[r²SCAN] C1 La1 Ti1 (Pmmn, orthorhombic), lattice fixed to that of LaScC: electron-phonon resistivity at 300 K = 118.0 uOhm cm
[GGA-PBEsol] C2 Nb1 Ta2 (R-3m, rhombohedral): electron-phonon resistivity at 300 K = 14.5 uOhm cm
[GGA-PBEsol] Sn1 Ta1 V1 (Imma, orthorhombic): electron-phonon resistivity at 300 K = 75.4 uOhm cm
[GGA-PBEsol] C2 Nb1 Ta1 W2 (P3m1, trigonal): electron-phonon resistivity at 300 K = 10.9 uOhm cm
[GGA-PBEsol] bcc Ta, uniaxial strain ∥ [001]: +1%: electron-phonon resistivity at 300 K = 12.7 uOhm cm [expt.: unstrained Ta (bcc, Im-3m): resistivity = 12.4 μΩ cm (291 K)]
[GGA-PBEsol] Y3PdNiCuAl3 (P-6): electron-phonon resistivity at 300 K = 40.0 uOhm cm
[GGA-PBEsol] N1 V1 Zr1 (P3m1, trigonal): electron-phonon resistivity at 300 K = 49.0 uOhm cm
[GGA-PBEsol] Co2 Ge2 Ni1 (P3m1, trigonal): electron-phonon resistivity at 300 K = 17.1 uOhm cm
[GGA-PBEsol] Ag2 Mo1 Ta4 W1 (Amm2, orthorhombic), lattice fixed to that of Ta4WMoRu2: electron-phonon resistivity at 300 K = 42.9 uOhm cm
[r²SCAN] Ba1 Ge1 Si1 Sr1 Zn2 (P3m1, trigonal) (remark: doubtful): electron-phonon resistivity at 300 K = 72.7 uOhm cm
[r²SCAN] C1 Hf1 N2 Ti3 (Imm2, orthorhombic): electron-phonon resistivity at 300 K = 53.4 uOhm cm
[GGA-PBEsol] Ga2 Ge1 Zr1 (P4/mmm, tetragonal): electron-phonon resistivity at 300 K = 29.4 uOhm cm
[GGA-PBEsol] Cu1 Ni2 Ru1 (P-6m2, hexagonal), uniaxial strain ∥ [1-100]: -0.75%: electron-phonon resistivity at 300 K = 9.0 uOhm cm
[GGA-PBEsol] Mo4 Ta1 Ti1 (P-3m1, trigonal): electron-phonon resistivity at 300 K = 8.7 uOhm cm
[r²SCAN] Ta2AlC (R3m), on the lattice of V2AlC: electron-phonon resistivity at 300 K = 7.7 uOhm cm [expt.: unstrained Ta2AlC (P63/mmc): resistivity = 23 μΩ cm (273 K)]
[r²SCAN] In1 Mg2 (I4/mmm, tetragonal): electron-phonon resistivity at 300 K = 5.2 uOhm cm
[GGA-PBEsol] Mg2InN (R-3m): electron-phonon resistivity at 300 K = 29.0 uOhm cm
[r²SCAN] Al7 Au1 Ba2 (P-4m2, tetragonal) (remark: doubtful): electron-phonon resistivity at 300 K = 59.0 uOhm cm
[r²SCAN] C1 N1 V1 W1 (Pm, monoclinic) (remark: doubtful): electron-phonon resistivity at 300 K = 19.9 uOhm cm
[r²SCAN] Au5 Sr1 (F-43m, cubic): electron-phonon resistivity at 300 K = 31.2 uOhm cm
[r²SCAN] Zr2Se (P4/nmm): electron-phonon resistivity at 300 K = 77.5 uOhm cm
[GGA-PBEsol] C1 Hf2 N3 Zr2 (Pmmm, orthorhombic): electron-phonon resistivity at 300 K = 12.8 uOhm cm
[GGA-PBEsol] Hf3 In2 Ru1 (P4/mmm, tetragonal): electron-phonon resistivity at 300 K = 73.0 uOhm cm
[GGA-PBEsol] NbMoN (Pmn21): electron-phonon resistivity at 300 K = 34.5 uOhm cm